With OFR2, we obtain for monoclinic ordered NiTe0.25S0.75 [Pm] (remark: doubtful: it includes the strain energy of another functional's geometry) an energy of formation of -0.37 eV per atom.
Calculations on orthorhombic Pb1 Ta2 [Cmcm] with LAK (remark: doubtful: it includes the strain energy of another functional's geometry) yield an energy of formation of 0.48 eV per atom.
Calculations on tetragonal Fe1 Rh4 [I4/m] with r²SCAN (remark: not the ground state) yield an energy of formation of -0.06 eV per atom.
With PET-OMAD-S+D3(BJ) (machine-learned potential), we obtain for orthorhombic Ga1 Li1 S1 Te1 [I212121] an energy of formation of -0.81 eV per atom.
Calculations on TaAs [P-62m] with HSE yield an energy of formation of -0.05 eV per atom.
Calculations on tetragonal Be1 S4 Zn3 [I-42m] with r²SCAN yield an energy of formation of -1.03 eV per atom.
Calculations on cubic B1 O4 Ta1 [F-43m] with MS0 yield an energy of formation of -2.70 eV per atom.
Calculations on cubic Al1 Cu1 Ir2 [Fm-3m] with HSE yield an energy of formation of -0.46 eV per atom.
With optB88-vdW, we obtain for trigonal C2 Nb3 Sn2 Ti1 [P3m1] (remark: doubtful: it includes the strain energy of another functional's geometry) an energy of formation of -0.55 eV per atom.
With r²SCAN, we obtain for Nb3VO10 [P1] an energy of formation of -2.69 eV per atom.
With GGA-PBEsol, we obtain for orthorhombic Ca4 N1 P1 Te1 [Cmcm] an energy of formation of -1.27 eV per atom.
With r²SCAN, we obtain for tetragonal Cl1 Cs2 Li1 O1 [P4/mmm] an energy of formation of -1.73 eV per atom.
With HSE, we obtain for monoclinic H1 Se1 Tl1 [Pm] (remark: doubtful: it includes the strain energy of another functional's geometry) an energy of formation of -0.20 eV per atom.
Calculations on tetragonal Hg1 K2 Se4 Si1 [I-42m] with r2SCAN+SOC yield an energy of formation of -0.91 eV per atom.
Calculations on cubic Cu4 Ni1 Zr1 [F-43m] with GGA-PBEsol yield an energy of formation of -0.18 eV per atom.
Calculations on hexagonal Al1 Pt1 Zn2 [P63/mmc] with PET-OMat-S (machine-learned potential) yield an energy of formation of -0.53 eV per atom.